Simulation summary

Q: What does LDA give for W4C3 (R3m) (remark: doubtful: it includes the strain energy of another functional's geometry)?
A: The formation enthalpy is 0.08 eV atom⁻¹.

Task: estimate the r2SCAN+SOC result for Ti3GaC (Cmcm) (-0.8% [001] uniaxial strain).
Answer: near-Fermi-level density of states (DOS, window half-width ≈ 0.2 eV) 0.615 states/eV per atom, energy relative to the unstrained structure 0.848 meV per atom and tension-positive uniaxial stress -2.472 GPa